gas-phase reaction GeF3(OH) → GeF2(OH) + F / CCSD(T)//PBE0-D3(BJ) / bond dissociation enthalpy at 298 K: 531.4 kJ/mol
gas-phase reaction AlEt → Al + Et / ωB97M-V//PBE0-D3(BJ) (remark: not checked against measurements) / bond dissociation enthalpy at 298 K: 278.2 kJ/mol / Gibbs energy of reaction at 298 K and 1 bar: 239 kJ/mol / Gibbs energy of reaction at 500 K and 1 bar: 212 kJ/mol / Gibbs energy of reaction at 700 K and 1 bar: 185 kJ/mol
the gas-phase reaction TiCl4(NCMe) → TiCl4 + MeCN, NCMe: acetonitrile / CCSD(T)//PBE0-D3(BJ) (remark: not checked against measurements) / bond dissociation enthalpy at 298 K: 34.1 kJ/mol
gas-phase reaction SnF4(SMe2) → SnF4 + Me2S / ωB97M(2)//PBE0-D3(BJ) (remark: not checked against measurements) / bond dissociation enthalpy at 298 K: 92.6 kJ/mol